{"formula": "AsB5N2P2", "sg": "I-4m2, #119", "case": "5 GPa", "xc": "B3PW91", "computed min. direct gap [eV]": 1.543}
{"formula": "AsIn3PSb", "sg": "Cm, #8", "xc": "CAM-B3LYP", "computed band gap Eg [eV]": 2.58}
{"formula": "AgCoLaSi2", "sg": "F222, #22", "xc": "r2SCAN+rVV10", "net magnetic moment μ [μB per atom]": 0.32}
{"formula": "orthorhombic SnTi3", "xc": "vdW-DF-C09", "computed band gap Eg [eV]": 0.00}